[DFT (r2SCAN)] BaCuNpS4 [P2_1/m]: total magnetic moment per atom = 0.5 Bohr magnetons per atom
[DFT (r2SCAN)] sodium trisilicate [C2/c]: 11 component of the elastic stiffness tensor in Voigt notation = 320 GPa, 12 component of the elastic stiffness tensor in Voigt notation = 99.4 GPa, 13 component of the elastic stiffness tensor in Voigt notation = 50.9 GPa, 22 component of the elastic stiffness tensor in Voigt notation = 255 GPa, 23 component of the elastic stiffness tensor in Voigt notation = 5.2 GPa, 33 component of the elastic stiffness tensor in Voigt notation = 185 GPa